DFT results

Formula, Symmetry, Theory, Result
TlGeS2, Pnma, r²SCAN+SOC, hole-band spin splitting 0.00 meV; spin-splitting parameter α of the valence band 0.00 eV Å; conduction band spin-splitting energy 0.00 meV; spin-splitting coefficient α for conduction electrons 0.00 eV Å
FeGaCl₅, No. 15, r²SCAN+U+rVV10 shifted to the HSE06 gap, "E_onset (direct absorption, α = 1/μm) 4.09 eV; calculated excess of the optical onset over the energy gap 0.09 eV; E_onset (direct absorption, α = 10/μm) 4.96 eV; direct contribution to the absorption coefficient at 589 nm 0.00 per μm; ideal solar conversion efficiency of a 0.5 micron thick PV cell without phonon-assisted absorption 0.0 %"
Ca2OsH6, Fm-3m, r2SCAN, enthalpy of formation -0.71 eV per atom
Sr₂Ge₃, No. 63, r2SCAN, "absorption cross section per particle volume (C_abs/V) for a small sphere immersed in water, 400 to 700 nm 13 μm²/μm³; absorption cross section per particle volume (C_abs/V) for a small sphere immersed in water, 700 to 1350 nm 10 μm²/μm³"
Ga₁₀Si₂O₁₉, No. 36, r²SCAN shifted to the HSE06 gap, n(0) 1.74; high-frequency dielectric constant ε∞ 3.04; real part of the complex refractive index at 589 nm 1.77; long-wavelength birefringence 0.009; birefringence value (Δn) at λ = 589 nm 0.008; νd 48
Ru₂CrSb, No. 225, r2SCAN, enthalpy of formation -0.10 eV per atom
Sr₂Pd₄Bi₃As, No. 115, r2SCAN, bare intraband plasma frequency ħω_p 3.85 eV; lowest bare plasma energy over all polarisations 1.77 eV; lowest plasmon energy 10.99 eV; LSPR quality factor −ε′/ε″ (λ = 633 nm) 0.75; solar energy absorption of an opaque layer 40 %; T_vis of a 10 nm film 54 %
Hf2Ti3Ge4, P21/c, r2SCAN, mean Bader atomic volume of hafnium 15.4 Å³; mean Bader atomic volume of titanium 10.9 Å³; mean Bader atomic volume of germanium 21.9 Å³